formula  space group  theory  volume per atom [Å3/atom]
Ba2UPbO6  Fm-3m, cubic  PBEsol+U  17.7